DFT results

MgGeTeO6 in P312, trigonal was studied in G0W0 from r2SCAN (with r2SCAN's spin-orbit coupling added), where its calculated G0W0+SOC direct band gap equals 2.94 eV and its smallest vertical gap minus band gap by single-shot GW including spin-orbit effects equals 0.00 eV. normal spinel Mg2SnO4 in Fd-3m was studied in G0W0 from r2SCAN (with r2SCAN's spin-orbit coupling added), where its calculated G0W0+SOC direct band gap equals 4.76 eV and its smallest vertical gap minus band gap by single-shot GW including spin-orbit effects equals 0.00 eV. Within G0W0 from r2SCAN (with r2SCAN's spin-orbit coupling added), ilmenite-type LiAsO3 in R-3 is found to have a calculated G0W0+SOC direct band gap of 7.37 eV and a smallest vertical gap minus band gap by single-shot GW including spin-orbit effects of 0.28 eV. WZ indium monophosphide was studied in G0W0 from r2SCAN (with r2SCAN's spin-orbit coupling added), where its calculated G0W0+SOC direct band gap equals 1.50 eV and its smallest vertical gap minus band gap by single-shot GW including spin-orbit effects equals 0.00 eV. Within G0W0 from r2SCAN (with r2SCAN's spin-orbit coupling added), bismuth(III) bromide in R-3c, rhombohedral is found to have a calculated G0W0+SOC direct band gap of 1.99 eV and a smallest vertical gap minus band gap by single-shot GW including spin-orbit effects of 0.00 eV. Within G0W0 from r2SCAN (with r2SCAN's spin-orbit coupling added), Na4CaBi2 in R-3m, rhombohedral is found to have a calculated G0W0+SOC direct band gap of 0.60 eV and a smallest vertical gap minus band gap by single-shot GW including spin-orbit effects of 0.00 eV. Ga2SiPo in I-42d, tetragonal was studied in G0W0 from r2SCAN (with r2SCAN's spin-orbit coupling added), where its calculated G0W0+SOC direct band gap equals 0.57 eV and its smallest vertical gap minus band gap by single-shot GW including spin-orbit effects equals 0.00 eV. NH4GeBO4 in Pna2_1, orthorhombic was studied in G0W0 from r2SCAN (with r2SCAN's spin-orbit coupling added), where its calculated G0W0+SOC direct band gap equals 7.66 eV and its smallest vertical gap minus band gap by single-shot GW including spin-orbit effects equals 0.00 eV.